Computed values

DFT (r2SCAN) gives R3m-phase InGaZnO4 doped on the Ga site at Sc/(Sc + Ga) = 11.1 at.% (1.4×10²¹ Sc atoms/cm³) (layered Ga/Zn ordering, periodically repeated neutral impurities, r2SCAN lattice of the pure host crystal, spin-orbit coupling not included) (remark: not checked against measurements) a number of free carriers per dopant in the host's bands of 0.00. TASK on r²SCAN+rVV10 geometries gives 2H-WSe2 (P63/mmc) with Mn on 4.17% of the W sites (6.7×10²⁰ cm⁻³) (bulk layered crystal, periodic array of neutral dopants, at the undoped r2SCAN+rVV10 lattice, site symmetry mm2, no spin-orbit coupling) (remark: not checked against measurements; another form is close in energy, and other methods may prefer it; one dopant per cell can't show mixed charge states) a number of free carriers per dopant in the host's bands of 0.00. DFT (r2SCAN) gives InP (F-43m) with Ga on 1.56% of the In sites (3.1×10²⁰ cm⁻³) (periodic array of neutral dopants, at the undoped r2SCAN+rVV10 lattice, no spin-orbit coupling) (remark: not checked against measurements) a number of free carriers per dopant in the host's bands of 0.00. TASK on r²SCAN geometries gives cubic BN (F-43m) with Cd at 1.56% of the B positions and a dopant density of 1.3 × 10²¹ /cm³ (neutral dopants arranged periodically, fixed undoped r2SCAN cell, without spin-orbit interaction) (remark: not checked against measurements; one dopant per cell can't show mixed charge states) a number of free carriers per dopant in the host's bands of 0.00.